Calculated properties

Na2Co3Fe3Se6 (space group P3, no. 143) by r2SCAN meta-GGA -> maximum local magnetic moment 3.21 Bohr magnetons, saturation magnetic polarisation Js 0.04 T, energy by which FM order is favored over the best competing order -44 meV per magnetic atom